At the DFT-r2SCAN level, the point defect Ir<sub>Al</sub> in Ga<sub>3</sub>AlP<sub>4</sub> (P-43m, No. 215) (alloy with an ordered atomic arrangement) (remark: this charge state isn't settled) shows a nearest-neighbour Ir–P distance, charge state -1 of 2.31 Å, a displacement of Ir from the lattice site in charge state -1 of 0.01 Å, a nearest-neighbour Ir–P distance, charge state -2 of 2.29 Å and a displacement of Ir from the lattice site in charge state -2 of 0.16 Å.